First-principles data

HfZn7 [Fm-3m] | PET-OMat-S (machine-learned potential) | polycrystalline longitudinal elastic wave velocity v_l: 3.610 km s⁻¹ | speed of sound (shear waves, polycrystal): 1.654 km s⁻¹ | Debye temperature from elastic wave velocities: 218.3 K
La2Zn2AsP [C2/m] | DFT-PBEsol | polycrystalline longitudinal elastic wave velocity v_l: 4.783 km s⁻¹ | speed of sound (shear waves, polycrystal): 2.788 km s⁻¹ | Debye temperature from elastic wave velocities: 334.1 K
SiGeN2 [Pmn2_1] | vdW-DF2 | polycrystalline longitudinal elastic wave velocity v_l: 7.325 km s⁻¹ | speed of sound (shear waves, polycrystal): 4.208 km s⁻¹ | Debye temperature from elastic wave velocities: 570.5 K
K3La3S3TeSe2 [Cm] | DFT-PBEsol | polycrystalline longitudinal elastic wave velocity v_l: 3.902 km s⁻¹ | speed of sound (shear waves, polycrystal): 2.240 km s⁻¹ | Debye temperature from elastic wave velocities: 236.5 K
NaLaSeS [C2/m] | DFT-PBEsol | polycrystalline longitudinal elastic wave velocity v_l: 3.979 km s⁻¹ | speed of sound (shear waves, polycrystal): 2.287 km s⁻¹ | Debye temperature from elastic wave velocities: 254.7 K
Na2CdGeSeS3 [Cm] | DFT (r2SCAN) | polycrystalline longitudinal elastic wave velocity v_l: 3.506 km s⁻¹ | speed of sound (shear waves, polycrystal): 1.737 km s⁻¹ | Debye temperature from elastic wave velocities: 206.6 K
Rb2InBiBr4Cl2 [P1] | DFT-PBEsol | polycrystalline longitudinal elastic wave velocity v_l: 2.334 km s⁻¹ | speed of sound (shear waves, polycrystal): 1.101 km s⁻¹ | Debye temperature from elastic wave velocities: 110.5 K
La3CaAu [Pm-3m] | MACE-MPA-0 (machine-learned potential) | polycrystalline longitudinal elastic wave velocity v_l: 3.020 km s⁻¹ | speed of sound (shear waves, polycrystal): 1.385 km s⁻¹ | Debye temperature from elastic wave velocities: 134.2 K
Zr4SeS [C2/m] | DFT-PBEsol | polycrystalline longitudinal elastic wave velocity v_l: 5.593 km s⁻¹ | speed of sound (shear waves, polycrystal): 3.049 km s⁻¹ | Debye temperature from elastic wave velocities: 370.2 K
Mg2SeTe [R-3m] | DFT-PBEsol | polycrystalline longitudinal elastic wave velocity v_l: 4.805 km s⁻¹ | speed of sound (shear waves, polycrystal): 2.851 km s⁻¹ | Debye temperature from elastic wave velocities: 330.7 K
InAlBP3 [Cm] | PBEsol+D3 | polycrystalline longitudinal elastic wave velocity v_l: 6.760 km s⁻¹ | speed of sound (shear waves, polycrystal): 3.840 km s⁻¹ | Debye temperature from elastic wave velocities: 481.4 K
In3YSb2Te6 [Cm] | DFT-PBEsol | polycrystalline longitudinal elastic wave velocity v_l: 2.939 km s⁻¹ | speed of sound (shear waves, polycrystal): 1.592 km s⁻¹ | Debye temperature from elastic wave velocities: 166.3 K
Al4N3P [Pm] | HISS | polycrystalline longitudinal elastic wave velocity v_l: 9.923 km s⁻¹ | speed of sound (shear waves, polycrystal): 5.665 km s⁻¹ | Debye temperature from elastic wave velocities: 812.2 K
Co2Fe3 [C2/m] | DFT (r2SCAN) | polycrystalline longitudinal elastic wave velocity v_l: 6.403 km s⁻¹ | speed of sound (shear waves, polycrystal): 3.614 km s⁻¹ | Debye temperature from elastic wave velocities: 531.5 K
Cu2P [Fm-3m] | PET-OMAD-S (machine-learned potential) | polycrystalline longitudinal elastic wave velocity v_l: 5.373 km s⁻¹ | speed of sound (shear waves, polycrystal): 2.698 km s⁻¹ | Debye temperature from elastic wave velocities: 381.3 K
Ca2Fe3CoSi2P2 [C2] | DFT-PBEsol | polycrystalline longitudinal elastic wave velocity v_l: 7.066 km s⁻¹ | speed of sound (shear waves, polycrystal): 4.336 km s⁻¹ | Debye temperature from elastic wave velocities: 589.1 K
Co5Ga [Cmmm] | DFT-PBEsol | polycrystalline longitudinal elastic wave velocity v_l: 5.903 km s⁻¹ | speed of sound (shear waves, polycrystal): 3.001 km s⁻¹ | Debye temperature from elastic wave velocities: 453.1 K
Sr2AuSb [Fm-3m] | PET-OMAD-S (machine-learned potential) | polycrystalline longitudinal elastic wave velocity v_l: 3.239 km s⁻¹ | speed of sound (shear waves, polycrystal): 1.851 km s⁻¹ | Debye temperature from elastic wave velocities: 199.0 K
Pd6Ag3AuSn2 [Cm] | DFT-PBEsol | polycrystalline longitudinal elastic wave velocity v_l: 4.310 km s⁻¹ | speed of sound (shear waves, polycrystal): 2.024 km s⁻¹ | Debye temperature from elastic wave velocities: 268.7 K
Ba2Ag5BiSe3S3 [Cm] | DFT-PBEsol | polycrystalline longitudinal elastic wave velocity v_l: 3.488 km s⁻¹ | speed of sound (shear waves, polycrystal): 1.716 km s⁻¹ | Debye temperature from elastic wave velocities: 199.6 K
CsRb2KH4 [Cmmm] | DFT (LDA) | polycrystalline longitudinal elastic wave velocity v_l: 3.032 km s⁻¹ | speed of sound (shear waves, polycrystal): 1.612 km s⁻¹ | Debye temperature from elastic wave velocities: 187.6 K
Au3Al2RhS6 [C2/m] | DFT-PBEsol | polycrystalline longitudinal elastic wave velocity v_l: 4.486 km s⁻¹ | speed of sound (shear waves, polycrystal): 2.204 km s⁻¹ | Debye temperature from elastic wave velocities: 277.5 K
V3Mo [Fm-3m] | PET-OMAD-S (machine-learned potential) | polycrystalline longitudinal elastic wave velocity v_l: 5.354 km s⁻¹ | speed of sound (shear waves, polycrystal): 1.808 km s⁻¹ | Debye temperature from elastic wave velocities: 257.4 K
zinc-blende MgSe [F-43m] | DFT-PBEsol | polycrystalline longitudinal elastic wave velocity v_l: 4.561 km s⁻¹ | speed of sound (shear waves, polycrystal): 2.146 km s⁻¹ | Debye temperature from elastic wave velocities: 242.3 K
GaAl3Sb3As [Pm] | DFT (r2SCAN) | polycrystalline longitudinal elastic wave velocity v_l: 4.882 km s⁻¹ | speed of sound (shear waves, polycrystal): 2.814 km s⁻¹ | Debye temperature from elastic wave velocities: 307.5 K
In4Al2NSbAs4 [Pm] | PET-OMat-S (machine-learned potential) | polycrystalline longitudinal elastic wave velocity v_l: 4.224 km s⁻¹ | speed of sound (shear waves, polycrystal): 2.297 km s⁻¹ | Debye temperature from elastic wave velocities: 258.0 K
FeNiCu2 [I-4m2] | DFT-PBEsol | polycrystalline longitudinal elastic wave velocity v_l: 5.613 km s⁻¹ | speed of sound (shear waves, polycrystal): 2.828 km s⁻¹ | Debye temperature from elastic wave velocities: 423.4 K
Co3Al2Ga [P-3m1] | DFT-PBEsol | polycrystalline longitudinal elastic wave velocity v_l: 6.802 km s⁻¹ | speed of sound (shear waves, polycrystal): 3.817 km s⁻¹ | Debye temperature from elastic wave velocities: 563.5 K
HfAuMg2 [F-43m] | SevenNet-l3i5 (machine-learned potential) | polycrystalline longitudinal elastic wave velocity v_l: 3.435 km s⁻¹ | speed of sound (shear waves, polycrystal): 1.159 km s⁻¹ | Debye temperature from elastic wave velocities: 145.9 K
HfPtZn [Cmcm] | DFT-PBEsol | polycrystalline longitudinal elastic wave velocity v_l: 4.168 km s⁻¹ | speed of sound (shear waves, polycrystal): 2.002 km s⁻¹ | Debye temperature from elastic wave velocities: 261.9 K
CoPd7 [Fm-3m] | EAM (force field) | polycrystalline longitudinal elastic wave velocity v_l: 4.887 km s⁻¹ | speed of sound (shear waves, polycrystal): 2.214 km s⁻¹ | Debye temperature from elastic wave velocities: 305.9 K
Cs3RbPb4I12 [Pm] | DFT-PBEsol | polycrystalline longitudinal elastic wave velocity v_l: 2.004 km s⁻¹ | speed of sound (shear waves, polycrystal): 1.083 km s⁻¹ | Debye temperature from elastic wave velocities: 102.5 K